- F22 Ra1 Ru2 Xe5 [Fmmm]: r2SCAN electrons per atom (filled shells, Ru 4d) 5.2, band centre from the valence band top (filled shells, Ru 4d) -4.21 eV, electrons per atom (filled shells, Xe 5p) 4.6, band centre from the valence band top (filled shells, Xe 5p) -2.55 eV, electrons per atom (filled shells, F 2p) 5.5, band centre from the valence band top (filled shells, F 2p) -2.86 eV
- VMn2Si6 [C222]: r2SCAN electrons per atom (filled shells, V 3d) 4.4, band centre from the Fermi level (filled shells, V 3d) -2.32 eV, electrons per atom (filled shells, Mn 3d) 6.2, band centre from the Fermi level (filled shells, Mn 3d) -2.38 eV, electrons per atom (filled shells, Si 3p) 2.8, band centre from the Fermi level (filled shells, Si 3p) -5.58 eV
- Co1 Mn2 S4 [C2/m]: r2SCAN electrons per atom (filled shells, Co 3d) 7.5, band centre from the Fermi level (filled shells, Co 3d) -2.49 eV, electrons per atom (filled shells, Mn 3d) 5.3, band centre from the Fermi level (filled shells, Mn 3d) -3.53 eV, electrons per atom (filled shells, S 3p) 4.8, band centre from the Fermi level (filled shells, S 3p) -3.86 eV
- NaBiGeO4 [Pnma]: r2SCAN electrons per atom (filled shells, Ge 4p) 1.0, band centre from the valence band top (filled shells, Ge 4p) -4.12 eV, electrons per atom (filled shells, O 2p) 5.1, band centre from the valence band top (filled shells, O 2p) -2.63 eV
- As1 Ca8 Sb5 [I-4]: r²SCAN+rVV10 electrons per atom (filled shells, Sb 5s) 1.8, band centre from the Fermi level (filled shells, Sb 5s) -8.29 eV, electrons per atom (filled shells, Sb 5p) 4.7, band centre from the Fermi level (filled shells, Sb 5p) -1.34 eV, electrons per atom (filled shells, As 4s) 1.8, band centre from the Fermi level (filled shells, As 4s) -9.49 eV
- Ca5Al [Cmmm]: r2SCAN electrons per atom (filled shells, Al 3p) 3.7, band centre from the Fermi level (filled shells, Al 3p) -1.05 eV
- Mn1 Np1 O6 Pa1 [P2_1/c]: r²SCAN+U electrons per atom (filled shells, Mn 3d) 5.1, band centre from the valence band top (filled shells, Mn 3d) -2.19 eV, electrons per atom (filled shells, Pa 6d) 1.5, band centre from the valence band top (filled shells, Pa 6d) -3.96 eV, electrons per atom (filled shells, Pa 5f) 1.4, band centre from the valence band top (filled shells, Pa 5f) -2.51 eV
- Ag1 Au2 La4 Rh1 [R-3m]: r2SCAN electrons per atom (filled shells, Ag 4d) 9.8, band centre from the Fermi level (filled shells, Ag 4d) -4.97 eV, electrons per atom (filled shells, Au 5d) 9.5, band centre from the Fermi level (filled shells, Au 5d) -4.94 eV
- C4 O12 Rb1 Zn3 [R32]: r2SCAN electrons per atom (filled shells, Rb 4p) 6.0, band centre from the Fermi level (filled shells, Rb 4p) -8.26 eV, electrons per atom (filled shells, Zn 3d) 9.9, band centre from the Fermi level (filled shells, Zn 3d) -4.44 eV, electrons per atom (filled shells, C 2p) 1.4, band centre from the Fermi level (filled shells, C 2p) -6.24 eV
- Rh1 S2 Zr6 [Pnnm]: r2SCAN electrons per atom (filled shells, Zr 4d) 3.1, band centre from the Fermi level (filled shells, Zr 4d) -1.96 eV, electrons per atom (filled shells, Rh 4d) 8.2, band centre from the Fermi level (filled shells, Rh 4d) -3.28 eV, electrons per atom (filled shells, S 3p) 4.5, band centre from the Fermi level (filled shells, S 3p) -5.75 eV
- Zr5Fe2Au [I4/mcm]: r2SCAN electrons per atom (filled shells, Zr 4d) 3.2, band centre from the Fermi level (filled shells, Zr 4d) -1.76 eV, electrons per atom (filled shells, Fe 3d) 6.8, band centre from the Fermi level (filled shells, Fe 3d) -2.24 eV, electrons per atom (filled shells, Au 5d) 9.5, band centre from the Fermi level (filled shells, Au 5d) -5.41 eV
- Ag3 Nb1 Se4 [P-43m]: r²SCAN+rVV10 electrons per atom (filled shells, Ag 4d) 9.7, band centre from the valence band top (filled shells, Ag 4d) -3.96 eV, electrons per atom (filled shells, Nb 4d) 4.1, band centre from the valence band top (filled shells, Nb 4d) -2.99 eV, electrons per atom (filled shells, Se 4p) 4.6, band centre from the valence band top (filled shells, Se 4p) -2.86 eV
- In4 Se7 Sn1 [Pc]: r²SCAN+rVV10 electrons per atom (filled shells, In 5s) 1.0, band centre from the valence band top (filled shells, In 5s) -5.81 eV, electrons per atom (filled shells, In 5p) 1.6, electrons per atom (filled shells, Sn 5s) 1.9, band centre from the valence band top (filled shells, Sn 5s) -5.11 eV, electrons per atom (filled shells, Sn 5p) 1.7
- LaNiSi2 [Cmmm]: r2SCAN electrons per atom (filled shells, La 5d) 2.4, band centre from the Fermi level (filled shells, La 5d) -2.80 eV, electrons per atom (filled shells, La 4f) 0.2, band centre from the Fermi level (filled shells, La 4f) -1.98 eV, electrons per atom (filled shells, Ni 3d) 8.9, band centre from the Fermi level (filled shells, Ni 3d) -2.45 eV
- Cu1 Ge1 Se3 Y1 [Cmcm]: r2SCAN electrons per atom (filled shells, Se 4p) 4.6, band centre from the valence band top (filled shells, Se 4p) -2.90 eV
- Ag1 P14 Sn1 [Pnma]: r2SCAN electrons per atom (filled shells, Ag 4d) 9.8, band centre from the Fermi level (filled shells, Ag 4d) -4.26 eV, electrons per atom (filled shells, Sn 5s) 1.7, band centre from the Fermi level (filled shells, Sn 5s) -5.86 eV, electrons per atom (filled shells, Sn 5p) 2.0, band centre from the Fermi level (filled shells, Sn 5p) -2.89 eV
- Ga3 Hf3 Rh2 [P-62m]: r2SCAN electrons per atom (filled shells, Ga 4p) 2.3, band centre from the Fermi level (filled shells, Ga 4p) -3.00 eV
- ScPdGa4 [Cmcm]: r2SCAN electrons per atom (filled shells, Ga 4p) 2.1, band centre from the Fermi level (filled shells, Ga 4p) -3.86 eV
- Sn3 Zn1 Zr5 [P6_3/mcm]: r2SCAN electrons per atom (filled shells, Zr 4d) 3.2, band centre from the Fermi level (filled shells, Zr 4d) -1.59 eV, electrons per atom (filled shells, Zn 3d) 9.9, band centre from the Fermi level (filled shells, Zn 3d) -7.26 eV, electrons per atom (filled shells, Sn 5s) 1.3, band centre from the Fermi level (filled shells, Sn 5s) -7.73 eV
- C11H15N3O3 [P-1]: r²SCAN+rVV10 electrons per atom (filled shells, C 2p) 2.6, band centre from the valence band top (filled shells, C 2p) -5.46 eV, electrons per atom (filled shells, H 1s) 0.6, band centre from the valence band top (filled shells, H 1s) -5.67 eV, electrons per atom (filled shells, O 2p) 4.6, band centre from the valence band top (filled shells, O 2p) -4.09 eV
- Ba6AgP2 [P-31m]: r²SCAN+rVV10 electrons per atom (filled shells, Ba 5p) 6.0, band centre from the Fermi level (filled shells, Ba 5p) -14.29 eV, electrons per atom (filled shells, Ag 4d) 9.9, band centre from the Fermi level (filled shells, Ag 4d) -4.76 eV, electrons per atom (filled shells, P 3p) 5.0, band centre from the Fermi level (filled shells, P 3p) -1.93 eV
- Mn1 Pt3 Si4 Sr2 [P-4m2]: r2SCAN electrons per atom (filled shells, Mn 3d) 5.6, band centre from the Fermi level (filled shells, Mn 3d) -2.97 eV, electrons per atom (filled shells, Pt 5d) 9.0, band centre from the Fermi level (filled shells, Pt 5d) -4.13 eV, electrons per atom (filled shells, Si 3p) 3.1, band centre from the Fermi level (filled shells, Si 3p) -3.42 eV
- P1 Pd2 Pt2 [Ccc2]: r2SCAN electrons per atom (filled shells, Pd 4d) 9.2, band centre from the Fermi level (filled shells, Pd 4d) -2.80 eV, electrons per atom (filled shells, Pt 5d) 8.9, band centre from the Fermi level (filled shells, Pt 5d) -3.25 eV, electrons per atom (filled shells, P 3p) 3.4, band centre from the Fermi level (filled shells, P 3p) -5.84 eV
- In2 Mg3 Sc3 [Pmmm]: r2SCAN electrons per atom (filled shells, Sc 3d) 2.0, band centre from the Fermi level (filled shells, Sc 3d) -1.17 eV, electrons per atom (filled shells, In 5s) 1.4, band centre from the Fermi level (filled shells, In 5s) -5.74 eV, electrons per atom (filled shells, In 5p) 3.2, band centre from the Fermi level (filled shells, In 5p) -2.09 eV